When a substitutional antimony impurity at the lead site (Sb<sub>Pb</sub>) (4-fold site) in antiferroelectric orthorhombic lead hafnium oxide (1/8 substitution) is calculated with SevenNet-l3i5 (machine-learned potential), the substitution energy is 1.07 eV.

We ran AM05 on a substitutional cadmium impurity at the sodium site (Cd<sub>Na</sub>) in NaMo<sub>3</sub>S<sub>3</sub> (P6<sub>3</sub>/m) (1/4 substitution) (remark: doubtful: it includes the strain energy of another functional's geometry) and found that its substitution energy is 1.94 eV.

We ran PBE on a substitutional aluminum impurity at the silicon site (Al<sub>Si</sub>) (site 2 of 3) in Pt<sub>4</sub>GeSi<sub>3</sub> (Pm) (1/12 substitution) (remark: doubtful: it includes the strain energy of another functional's geometry) and found that its substitution energy is -0.96 eV.

When a substitutional tantalum impurity at the niobium site (Ta<sub>Nb</sub>) in NbSiC<sub>2</sub> (P3m1) (1/9 substitution) is calculated with SevenNet-l3i5 (machine-learned potential), the substitution energy is -0.25 eV.

We ran MACE-MPA-0 (machine-learned potential) on a substitutional iodine impurity at the sulfur site (I<sub>S</sub>) (site 2 of 3) in Cu<sub>3</sub>BiS<sub>3</sub> (P2<sub>1</sub>2<sub>1</sub>2<sub>1</sub>) (1/12 substitution) and found that its substitution energy is 0.34 eV.

We ran PBEsol on Si substituting for Al in AlIn3P4 (P-43m) (1 in 4) and found that its substitution energy is 1.83 eV.

When Au substituting for Bi in MgBi (P-6m2) (under +1% of biaxial strain in the (0001) plane, 1 in 18) is calculated with r2SCAN (remark: doubtful: it includes the strain energy of another functional's geometry), the substitution energy is -0.98 eV.

We ran r2SCAN on Pt substituting for Ni (site 2 of 3) in FeNiB (Amm2) (1 in 8) (remark: doubtful: it includes the strain energy of another functional's geometry) and found that its substitution energy is 0.49 eV.

When a substitutional germanium impurity at the tin site (Ge<sub>Sn</sub>) in A15 Zr<sub>3</sub>Sn (Pm-3n) (1/8 substitution) is calculated with PBEsol, the substitution energy is 0.08 eV.

When a substitutional aluminum impurity at the silicon site (Al<sub>Si</sub>) (site 3 of 3) in Sn<sub>2</sub>GeSi<sub>3</sub>N<sub>8</sub> (Pm) (1/6 substitution) is calculated with PBE, the substitution energy is 0.79 eV.

We ran PBE on a substitutional oxygen impurity at the nitrogen site (O<sub>N</sub>) (next to 1 Al and 4 Sc) in ScAl<sub>2</sub>N<sub>3</sub> (P-3m1) (1/18 substitution) and found that its substitution energy is -2.17 eV.

We ran PBE on a substitutional antimony impurity at the tungsten site (Sb<sub>W</sub>) in W<sub>2</sub>MoNbS<sub>8</sub> (P-6m2) (1/6 substitution) (remark: doubtful: it includes the strain energy of another functional's geometry) and found that its substitution energy is 5.25 eV.

We ran SevenNet-l3i5 (machine-learned potential) on a substitutional bismuth impurity at the germanium site (Bi<sub>Ge</sub>) in GeSi<sub>2</sub>C<sub>2</sub>Sn (I-4m2) (1/5 substitution) (remark: doubtful: it relaxed to a cell whose proportions differ from the given one's by over 8%) and found that its substitution energy is 1.62 eV.

We ran MACE-MPA-0 (machine-learned potential) on a substitutional indium impurity at the germanium site (In<sub>Ge</sub>) (site 1 of 2) in Ge<sub>2</sub>SiN<sub>4</sub> (Cc) (1/8 substitution) and found that its substitution energy is 1.58 eV.

We ran PBE+D3(BJ) on a substitutional vanadium impurity at the tungsten site (site 1 of 2) in MoW<sub>3</sub>S<sub>8</sub> (Imm2) (1/6 substitution) and found that its substitution energy is -0.10 eV.

We ran PBE on a substitutional zinc impurity at the gallium site (Zn<sub>Ga</sub>) in Ti<sub>2</sub>Ga (P6<sub>3</sub>/mmc) (1/12 substitution) and found that its substitution energy is 0.91 eV.

We ran r2SCAN+rVV10 on a substitutional magnesium impurity at the titanium site (Mg<sub>Ti</sub>) in titanium monoaluminide (C2/m) (1/18 substitution) (remark: doubtful: it includes the strain energy of another functional's geometry) and found that its substitution energy is 1.03 eV.

When a substitutional boron impurity at the carbon site (B<sub>C</sub>) in ScTaC<sub>2</sub> (R-3m) (1/14 substitution) is calculated with PBE (remark: doubtful: it includes the strain energy of another functional's geometry), the substitution energy is 1.23 eV.

We ran PET-OMat-S (machine-learned potential) on a substitutional rhodium impurity at the nickel site (Rh<sub>Ni</sub>) (8-fold site) in IrCo<sub>2</sub>Ni<sub>3</sub>Al<sub>6</sub> (Fmmm) (1/6 substitution) and found that its substitution energy is -0.80 eV.

When P substituting for As in CuPt-ordered Ga2AsSb (R3m) (1 in 7) is calculated with PBE+D3 (remark: doubtful: it includes the strain energy of another functional's geometry), the substitution energy is 0.02 eV.

We ran PBE+D3(BJ) on a substitutional sulfur impurity at the arsenic site (S<sub>As</sub>) (site 1 of 3) in In<sub>4</sub>PAs<sub>3</sub> (R3m) (1/12 substitution) (remark: doubtful: it includes the strain energy of another functional's geometry) and found that its substitution energy is -0.46 eV.

We ran PBE on a substitutional arsenic impurity at the sulfur site (As<sub>S</sub>) in a sheet of TiSSe (1/12 substitution) (remark: doubtful: it includes the strain energy of another functional's geometry) and found that its substitution energy is 2.09 eV.

We ran PET-OMat-S (machine-learned potential) on As substituting for S in MoTaS2Se2 (P-6m2) (1 in 8) (remark: doubtful: it includes the strain energy of another functional's geometry) and found that its substitution energy is 2.17 eV.

When Ag substituting for Pd in PdNiGaAs (Pmn21) (1 in 8) is calculated with PBEsol, the substitution energy is 1.43 eV.

We ran LDA on As substituting for C in Al2CS (R3m) (under -2% of biaxial strain in the (0001) plane (on the ordered crystal's own axes), 1 in 7) and found that its substitution energy is -0.04 eV.

When a substitutional bismuth impurity at the germanium site (Bi<sub>Ge</sub>) (next to 3 Ge and 1 Si) in Ge<sub>7</sub>Si<sub>5</sub> (P1) (1/21 substitution) is calculated with LDA (remark: doubtful: it includes the strain energy of another functional's geometry), the substitution energy is 1.45 eV.

We ran PBE+D3(BJ) on a substitutional iodine impurity at the selenium site (I<sub>Se</sub>) in beta-gallium monoselenide (P6<sub>3</sub>/mmc) (doped at 1 in 16, biaxially strained by +2.4% in the (0001) plane) (remark: doubtful) and found that its substitution energy is 0.93 eV.

When a substitutional Rb impurity at the K site in parascandolaite (potassium trifluoromagnesate) (1 in 7) is calculated with PBE, the substitution energy is 0.23 eV.

We ran PBEsol on a substitutional cadmium impurity at the indium site (Cd<sub>In</sub>) in Ba<sub>3</sub>In<sub>2</sub>O<sub>5</sub>F<sub>2</sub> (I4/mmm) (1/4 substitution) and found that its substitution energy is 2.60 eV.

We ran PBEsol on a substitutional carbon impurity at the nitrogen site (C<sub>N</sub>) (next to 3 Si) in Sn<sub>3</sub>Si<sub>3</sub>N<sub>8</sub> (P-6) (1/16 substitution) and found that its substitution energy is 3.68 eV.

When a substitutional yttrium impurity at the lanthanum site (Y<sub>La</sub>) (site 2 of 2) in La<sub>3</sub>Al<sub>11</sub> (C2/m) (1/6 substitution) is calculated with PBE (remark: doubtful: it includes the strain energy of another functional's geometry), the substitution energy is 0.18 eV.

We ran PET-OMat-S (machine-learned potential) on a substitutional indium impurity at the mercury site (In<sub>Hg</sub>) in Hg<sub>2</sub>ZnTe<sub>3</sub> (C2) (1/8 substitution) and found that its substitution energy is -0.10 eV.